TaW₂Ru (Pm, monoclinic) by DFT (r2SCAN) -> average nearest-neighbor distance at the 8-coordinate Ru site 2.744 Å